Compound; System; Method; Remark; Result
amorphous InGaZnO_x (In/Ga/Zn molar ratio 1/3/6); "O atom (neighbours Ga at 1.91 Å (which has 4 O), Zn at 1.92 Å (3 O), Zn at 2.07 Å (4 O), Zn at 2.39 Å (5 O); 2.42 Å from the defect) at an O vacancy holding one H (charge +1; as H on metal; the missing O was bonded to 1 Ga and 3 Zn; nearest metals Ga at 1.7 Å, Zn at 2.0 Å, Zn at 2.1 Å, Zn at 2.6 Å and Zn at 3.4 Å)"; HSE06 ΔSCF on r2SCAN geometries; "not checked against measurements; a learned potential made the glass; without the cell's charged background, about 0.2 eV higher per unit of positive charge"; O 1s XPS binding energy shift vs. the mean over O atoms in the defect-free film 0.08 eV
the reaction Sc(cyclo[C(CH2)CHCHCHCH])(MeCp)* → Sc(MeCp)* + cyclo[C(CH2)CHCHCHCH]* on Sc/Si-terminated ScSi(010) (axes c < a < b); -; RPBE//rev-vdW-DF2; this method puts whole depositions too far uphill; reaction energy with each species adsorbed separately 0.45 eV